Calculated properties

We ran r2SCAN on BaP$_2$RuTi (I$\bar{4}$m2) and found that its plasma frequency is 3.62 eV, its rms Fermi velocity is 4.55 ×10⁵ m/s, its resistivity times mean free path is 17.8 ×10⁻¹⁶ Ω m², its lowest plasma frequency is 1.78 eV, its highest plasma frequency is 4.25 eV and its resistivity times mean free path along best axis is 13.0 ×10⁻¹⁶ Ω m².

When AuCaIn$_5$ (P4/mmm) is calculated with r2SCAN, the mean Bader basin volume (Ca) is 14.4 Å³, the mean Bader basin volume (Au) is 26.2 Å³ and the mean Bader basin volume (In) is 26.7 Å³.

We ran r2SCAN on FeTa$_4$Zn (P4/mcc) and found that its resistivity times mean free path along worst axis is 27.5 ×10⁻¹⁶ Ω m².

We ran r2SCAN on NO$_2$SrW (P1) and found that its elastic constant (C24) is -20.8 GPa, its elastic constant (C25) is -0.8 GPa, its elastic constant (C26) is 0.9 GPa, its elastic constant (C34) is 8.7 GPa, its elastic constant (C35) is 0.6 GPa and its elastic constant (C36) is -1.4 GPa.